| Crystal | System | Functional | Remark | (+1/0) charge transition level above the VBM of GaN [eV] |
|---|---|---|---|---|
| complex of one oxygen vacancy and 2 hydrogen atoms near the interface of SiO2 on GaN(1-100) | depth in a-SiO2 = 0.7 Å, relative to interface 1 | r²SCAN | one site in one model; a metastable level in HSE06; the same calculation in HSE06 missed its lab check | 1.29 |